Q: What does DFT-r2SCAN give for O_i in a-In-Ga-O (In:Ga = 3:1) (charge state -1, O–In bond lengths 2.18, 2.31 and 2.37 Å) (remark: a learned potential made the glass)?
A: The net atomic charge of that O from Bader analysis is -0.86 e.

Q: What does optB88-vdW//rev-vdW-DF2 give for HCOOH* → COOH* + H* on Ru(10-15) (remark: the same calculation in rev-vdW-DF2 missed its lab check; the saddle is mainly another motion than the bond's breaking)?
A: The activation energy from the adsorbed reactant is 0.19 eV and the TS energy vs. gas-phase reactant is -1.10 eV.